Computed values

Task: estimate the r2SCAN+rVV10 result for a (0001) slab of hexagonal ordered Ba0.5Ca0.5As in #187 (outermost layer a half layer of Ba, subsurface As) (remark: The ionisation energy lies outside the usual range, so it may be wrong).
Answer: γ_surf 0.92 J m⁻²

Q: What does HSE06 hybrid DFT give for Y vacancy in Y4Ga2O9 in P21/c (site 4e at 0.41 0.63 0.06) (remark: further charges may be stable)?
A: The (-3/-1) charge transition level above the VBM is 1.59 eV and the (-3/-1) charge transition level below the CBM is 3.75 eV.

Q: What does r2SCAN with HSE06 band edges give for Mo_i in rocksaline MgMoN2?
A: The luminescence band width at 300 K for capture of a hole by the defect with charge 0 is 0.24 eV.

Task: estimate the r2SCAN+rVV10 result for neutral V_Zn in tetragonal AgZn2InTe4 in #121 (under zinc-rich conditions).
Answer: formation enthalpy 2.07 eV

Task: estimate the HSE06 hybrid DFT result for Sn_Bi in tetragonal Ag3BiO3 in #80 (site multiplicity 8, Wyckoff letter b, coordinates 0.1, 0.78, 0.63).
Answer: (-1/+1) charge transition level above the VBM 1.48 eV and (-1/+1) charge transition level below the CBM 1.14 eV

Task: estimate the r2SCAN meta-GGA result for Pb2CuO(PO4)(SO4) in P21/m.
Answer: formation energy -1.61 eV atom⁻¹

Q: What does r2SCAN meta-GGA give for neutral V_Ba in hexagonal BaZnGe in #194 (under barium-rich conditions)?
A: The formation energy of the unrelaxed defect is 3.57 eV.

Task: estimate the HSE06 hybrid DFT result for a (001) slab of monoclinic Ca5Si2N6 in #12 (outermost layer a half layer of Ca, subsurface Si, from the bulk band edges) (remark: The ionisation energy lies outside the usual range, so it may be wrong).
Answer: ionization potential (IP) 1.90 eV